amorphous HfO2 with 6.7 OH per nm², recoil ejection of OH from the surface, kick along the outward normal to the group OH as a whole, which has 1 O-Hf bond to the surface and whose O lies 0.54 Å below the highest atom, 1.19 nm² cell at 0 K | r²SCAN (remark: a learned potential made the glass) | length of its O-Hf bond to the surface (before the kick): 2.02 Å | O-H bond length within the group (before the kick): 0.96 Å | total Bader charge of the group (before the kick): -0.69 e | Bader charge of the kicked O (before the kick): -1.30 e | mean Bader charge of the Hf bonded to it (before the kick): 2.65 e